Simulation summary

1. Fe3 Mn5 (#139), neutral Mn-site vacancy (V(Mn)) (next to 4 Fe and 8 Mn), 32-atom simulation cell, Mn-rich chemical potentials: MACE-MPA-0 (machine-learned potential) formation enthalpy 2.1 eV